orthorhombic AgV₂O₅ (Pnma) was studied in r2SCAN+U, where its computed min. direct gap equals 0.63 eV. Within DFT-r2SCAN, triclinic CaVC (P1̄) is found to have a D_calc of 2.73 g/cm³, a formation energy with respect to competing phases of 85 meV atom⁻¹, an energy of cohesion of 5.13 eV/atom and an electronic DOS g(EF) of 0.47 per eV per atom. rhombohedral SrMnF₆ (R3̄) was studied in r2SCAN+U, where its formation enthalpy equals -3.23 eV/atom. tetragonal Mo₂SiO₅ (I4₁/amd) was studied in DFT-r2SCAN, where its cell volume per atom equals 12.4 A^3/atom.